Simulation summary

Mg2AsSb3 (space group Cmc21) was studied in GGA-PBEsol, where its energy of formation equals 0.0 eV/atom.
Within MACE-MPA-0 (machine-learned potential), Nb$_2$Co$_2$GeSi (space group Pmc2$_1$, #26) is found to have an energy of formation of -0.6 eV/atom.
the potassium indium fluoride K$_3$InF$_6$ (space group I4/m, #87) was studied in r²SCAN, where its energy of formation equals -3.0 eV/atom.
Within optPBE-vdW, MnCo5Ga6 (space group Cmmm) (remark: doubtful: it includes the strain energy of another functional's geometry) is found to have an energy of formation of -0.2 eV/atom.
C$_{16}$H$_4$F$_6$P$_2$O$_2$ (space group P-1, #2) was studied in r²SCAN+rVV10, where its energy of formation equals -0.4 eV/atom.
Within r²SCAN, intermetallic TaNi$_7$ (space group Fm-3m, #225) (remark: doubtful: it includes the strain energy of another functional's geometry) is found to have an energy of formation of -0.1 eV/atom.
intermetallic Ti$_2$Pd$_5$Cu (space group I4/mmm, #139) was studied in r²SCAN, where its energy of formation equals -0.5 eV/atom.
Within BLYP, the titanium niobium carbide Ti$_3$NbC$_3$ (space group Cmcm, #63) (remark: doubtful: it includes the strain energy of another functional's geometry) is found to have an energy of formation of -0.8 eV/atom.
the potassium copper gallium fluoride KCuGaF$_6$ (space group C2, #5) was studied in GGA-PBEsol, where its energy of formation equals -2.3 eV/atom.
the tin mercury selenide Sn$_5$HgSe$_6$ (space group C2/m, #12) was studied in AM05 (remark: doubtful: it includes the strain energy of another functional's geometry), where its energy of formation equals -0.4 eV/atom.
Within MACE-MPA-0 (machine-learned potential), intermetallic BaAg$_2$ (space group Cmmm, #65) is found to have an energy of formation of -0.3 eV/atom.
Cd$_2$Be$_4$Se$_3$S$_3$ (space group P1, #1) was studied in PET-OMAD-S (machine-learned potential), where its energy of formation equals -0.8 eV/atom.